Calculated properties

SG4 predicts that Ti3Co2RuSi3 (space group Amm2) (remark: doubtful: the average over energy may be far from the value at the Fermi level itself, and can even change the other way) has a density of states N(E) averaged over approximately E_F ± 0.4 eV of 0.659 states/eV per atom.